First-principles data

formula & space group & case & functional & remark & result \\
\hline
wurtzite aluminum nitride & P6$_{3}$mc, #186 & substitutional Be impurity at the Al site neighboring a substitutional Zn impurity at the Al site, minimum-energy configuration at every charge state & HSE06 & not checked against measurements & relaxation volume (charge state -1, electron reservoir at the VBM) 0.0 Å^3; Ω$_{rel}$ for q = -1 with E$_{F}$ at the conduction-band minimum -7.0 Å^3; sensitivity of the defect formation energy to biaxial tensile strain in the (001) plane, charge state -1, electron chemical potential at the VBM -135 meV/%; strain derivative of the defect formation energy for uniaxial stress along [100] (tensile strain positive), charge state -1, E$_{F}$ at the VBM, minimum over defect orientations -49 meV/%; maximum strain derivative of the defect formation energy over orientations, uniaxial tension along [100], charge state -1, Fermi level at the VBM -45 meV/% \\
rutile germanium dioxide & P4$_{2}$/mnm, #136 & substitutional Al impurity at the Ge site neighboring a substitutional F impurity at the O site, minimum-energy configuration at every charge state & DD-r2SCAN & not checked against measurements & relaxation volume of the defect with charge 0 0.7 Å^3; biaxial strain coefficient of the formation energy, (001) plane, tensile strain positive, charge state q = 0 -32 meV/%; strain derivative of the defect formation energy under uniaxial tension along [100], charge state 0 -8 meV/% \\